DFT results

At the r²SCAN+rVV10 and r²SCAN level, ordered Hg₀.₅Cd₀.₅S (P3m1) (remark: signs depend on the cell's orientation) shows a d15 of -25.7 pC/N, a d22 of 2.4 pC/N, a d31 of -7.1 pC/N and a d33 of 13.6 pC/N.

According to DFT (r2SCAN), In4Sn3O12 (P1) (remark: signs depend on the cell's orientation) has a d31 of -0.1 pC/N, a d32 of 1.3 pC/N, a d33 of -1.9 pC/N, a d34 of 2.4 pC/N, a d35 of 3.7 pC/N and a d36 of 0.7 pC/N.

According to r²SCAN+rVV10 and r²SCAN, Li₃VO₄·8H₂O (P1) (remark: signs depend on the cell's orientation) has a d11 of 1.2 pC/N, a d12 of 0.3 pC/N, a d13 of 1.3 pC/N, a d14 of -1.5 pC/N, a d15 of -8.2 pC/N and a d16 of -2.5 pC/N.

According to DFT (r2SCAN), Cu3PSe3S (Cm) (remark: signs depend on the cell's orientation) has a d31 of -0.1 pC/N, a d32 of -0.3 pC/N, a d33 of 0.8 pC/N and a d35 of 0.1 pC/N.

At the r²SCAN+U and HSE06 level, KCoO₂ (I4̄2d) (remark: signs depend on the cell's orientation) shows a d14 of 10.2 pC/N and a d36 of 129 pC/N.

According to r²SCAN+U and HSE06, SrCoRhO₆ (P1) (remark: signs depend on the cell's orientation) has a d31 of 2.3 pC/N, a d32 of -2.4 pC/N, a d33 of 0.7 pC/N, a d34 of -0.3 pC/N, a d35 of -2.1 pC/N and a d36 of -1.8 pC/N.

At the DFT (r2SCAN) level, ordered RuAs₁.₅P₀.₅ (Pm) (remark: signs depend on the cell's orientation) shows a d11 of 0.0 pC/N, a d12 of -0.3 pC/N, a d13 of -0.1 pC/N, a d15 of 0.0 pC/N, a d24 of -0.8 pC/N and a d26 of -0.7 pC/N.

At the DFT (r2SCAN) level, Y₂AgBiO₆ (R3) (remark: signs depend on the cell's orientation) shows a d11 of -0.8 pC/N, a d14 of 2.9 pC/N, a d15 of 2.0 pC/N, a d22 of -0.1 pC/N, a d31 of 0.0 pC/N and a d33 of -13.3 pC/N.

According to DFT (r2SCAN), orthorhombic MgSiN₂ (remark: signs depend on the cell's orientation) has a d15 of -4.6 pC/N, a d24 of -2.3 pC/N, a d31 of -1.2 pC/N, a d32 of -4.0 pC/N and a d33 of 5.9 pC/N.

According to r²SCAN+rVV10 and r²SCAN, ordered MgTe₀.₅Se₀.₅ (R3m) (remark: signs depend on the cell's orientation) has a d15 of -5.0 pC/N, a d22 of -3.1 pC/N, a d31 of -2.4 pC/N and a d33 of 5.2 pC/N.

According to DFT (r2SCAN), KBiP₂S₆ (P2₁) (remark: signs depend on the cell's orientation) has a d34 of -5.5 pC/N and a d36 of -9.8 pC/N.

According to DFT (r2SCAN), Sm(HCO₂)₃ (R3m) (remark: signs depend on the cell's orientation) has a d15 of -6.4 pC/N, a d22 of 3.8 pC/N, a d31 of 0.4 pC/N and a d33 of -3.0 pC/N.